thermal atomic layer deposition of Ru on Ru(0001) using Ru(cod)(CO)3 followed by N2O, doses: 10 Pa for 2 s then 100 Pa for 10 s, with 5 s purges, cod: 1,5-cyclooctadiene by a mean-field microkinetic model on RPBE//rev-vdW-DF2 (worse than guessing on published processes) (remark: this model missed its lab check; the model has no sink for the precursor's carbon, so any that stays limits growth; self-limited growth, with solid C favoured) → net Ru deposition per ALD cycle at 400 °C 1.0 atoms/nm²